First-principles data

When the VAgCs₂S₄ (010) surface in Fddd (13.9 Å slab) is calculated with HSE06 hybrid DFT, the average nearest-neighbour interatomic distance is 2.514 angstrom, the z_max − z_min of the slab's atomic positions is 12.65 angstrom and the minimum atomic pair distance r_min is 2.129 angstrom.
We ran optB86b-vdW on the AcHO₂ (100) surface in P2₁ (17.0 Å slab) and found that its ionisation energy is 4.6 eV.
When the Zn₂MgS₃ (100) surface in Cmc2₁ (5.8 Å slab) is calculated with HISS, the computed lowest direct bandgap is 4.733 eV.
We ran DFT (PBEsol) on the CaBaGe (100) surface in Pnma (8.5 Å slab) and found that its work function φ is 3.5 eV.
We ran r2SCAN meta-GGA on Vac_In⁰ (site 1 of 2) in ordered In₀.₆Al₀.₄N in R-3m (40-atom supercell, referenced to the pure elements) and found that its defect formation enthalpy ΔHf is 4.3 eV.
We ran r2SCAN meta-GGA on Vac_Te⁰ (site 3 of 3) in Cd₂MgTe₃ in P2₁ (24-atom supercell, referenced to the pure elements) and found that its defect formation enthalpy ΔHf is 3.2 eV.
When the Ni₂CoSe₄ (001) surface in C2/m (5.3 Å slab) is calculated with BEEF-vdW (remark: doubtful: it includes the strain energy of another functional's geometry), the γ_surf is 0.7 J m⁻².
When Sc6PtSe2 in P-62m is calculated with r2SCAN meta-GGA, the E_form is -1.1 eV/atom.
We ran HSE06 hybrid DFT on the AgCoZr₄ (110) surface in P4/mmm (4.5 Å slab) (remark: doubtful: the cells may be in different spin or electronic states, so their differences needn't come from the stated change) and found that its spin polarisation in the vicinity of the Fermi level is 34.08 %.
We ran PET-OMat-S (machine-learned potential) on Vac_Ga⁰ (site 3 of 4) in Al₃Ga₄AsSb₆ in P1 (42-atom supercell, referenced to the pure elements) and found that its defect formation enthalpy ΔHf is 2.1 eV.
We ran MACE-MPA-0 (machine-learned potential) on Hg₃ZnCu₂B₂Se₈ in C2 and found that its transverse sound velocity vt of the polycrystalline aggregate is 1.762 km/s and its Debye temperature derived from elastic moduli is 208.3 K.
We ran r2SCAN+SOC on CuAu₄ in C2/m and found that its D(E) averaged from about 0.4 eV below to about 0.4 eV above EF is 0.281 states/eV per atom.
We ran r2SCAN meta-GGA on Cr_Fe in cubic FeBaO₃ (1/7 substitution) and found that its D(E) averaged from about 0.4 eV below to about 0.4 eV above EF is 0.088 states/eV per atom, its spin polarisation in the vicinity of the Fermi level is 55.99 %, its total spin magnetic moment of the cell is 26 μB and its largest atomic spin magnetic moment is 3.797 μB.
We ran HSE06 hybrid DFT on the In₄Ca₉ (101) surface in I4/m (9.8 Å slab) and found that its D(E) averaged from about 0.2 eV below to about 0.2 eV above EF is 0.529 states/eV per atom.
When ZnFeLa₂O₆ in R-3 is calculated with AM05, the D(E) averaged from about 0.4 eV below to about 0.4 eV above EF is 0.417 states/eV per atom, the spin polarisation in the vicinity of the Fermi level is -86.46 % and the largest atomic spin magnetic moment is 1.766 μB.
We ran N12 on a substitutional vanadium impurity at the Nb site (6-fold site) in hexagonal perovskite Nb₄Ba₅O₁₅ (1/4 substitution) and found that its substitution energy E_sub is 2.2 eV.